a mean-field microkinetic model on r2SCAN+rVV10//rev-vdW-DF2 (worse than guessing on published processes) predicts that thermal ALD of rhodium films on Rh(100) from the β-diketonate precursor Rh(acac)(CO)₂ with O₃ as the second reactant (doses: 10 Pa for 2 s then 100 Pa for 10 s, with 5 s purges, acac: acetylacetonate) (remark: this model missed its lab check; the model has no sink for the precursor's carbon, so any that stays limits growth; saturation is unsure, as dense layers rebuild the surface; self-limited growth) has a net Rh growth per cycle (200 °C) of 3.3 atoms/nm², a net Rh growth per cycle (300 °C) of 4.0 atoms/nm² and a net Rh growth per cycle (400 °C) of 4.1 atoms/nm².